Within DFT-r2SCAN, an In-for-Si substitution (site 4 of 9) in GeSi9C2 in Cm (1 in 18) is found to have a substitutional energy of 1.5 eV.
Within DFT (LDA), In2GaAlP3As in Cm is found to have a mean atomic volume of 23 Å³/atom.
A thin film exposing the (010) face of Zr3RuW2Si3 (about 12 Å thick ({10-10} on the underlying hexagonal axes), with C for the outermost Si) was studied in DFT-HSE06, where its E_vac − EF equals 3.5 eV.
Within PBE0@PBE, InGa2Al2PAs4 in Cm is found to have a calculated energy gap of 2.1 eV.
CdZn2Te3(100) surface in I-4m2 (4.4 Å film) was studied in DFT-r2SCAN, where its valence band maximum below the vacuum level equals 5.5 eV.
Within DFT-PBEsol, Al4InAs3Sb2 in Cm is found to have an average distance from In to its 4 nearest neighbors of 2.640 Å and an average distance from Al to its 4 nearest neighbors of 2.561 Å.
The (11-20) surface of AuAsTe2 in P3m1 (4.7 Å film) was studied in DFT-PBE, where its EA equals 4.3 eV.
A neutral Cu interstitial in Pb3SSeTe in P3m1 (24-atom cell, from the pure elements) was studied in SCAN (remark: doubtful: it includes the strain energy of another functional's geometry), where its formation energy E_f equals 1.1 eV.
Within PBE+D3, Ag3CuI4 in P-43m is found to have a heat of formation of -0.4 eV atom⁻¹.
Ag2AlF5 in P4/mmm was studied in DFT-PBEsol, where its heat of formation equals -2.2 eV atom⁻¹.
NaMoSO in R3m was studied in DFT-PBEsol, where its average DOS within approximately ±0.2 eV of the Fermi level equals 0.397 states/eV per atom and its avg. Fermi velocity vF equals 4.482 10⁵ m/s.
PtNiZn2 in Pmmm was studied in PET-OMat-S (machine-learned potential), where its heat of formation equals -0.4 eV atom⁻¹.
Within TPSS, HfZrS3O in Amm2 (remark: doubtful: it includes the strain energy of another functional's geometry) is found to have a ΔH_mix relative to HfZrO4 (Cmmm) and HfZrS4 (Cmmm) of 50.53 meV per atom.
Within rev-vdW-DF2, a sheet of PtSeTe in P3m1 (1 layer) is found to have a heat of formation of -0.2 eV atom⁻¹.
The (111) surface of diamond (C) (8.2 Å film, hydrogen-capped) was studied in MACE-MPA-0+D3(BJ) (machine-learned potential), where its surface formation energy with respect to the bulk and H2 molecules equals -1.551 J/m2.
Within PBE+D3, tetragonal BaPbO3(100) surface in I4/mcm (6.0 Å film) is found to have a calculated energy gap of 0.8 eV.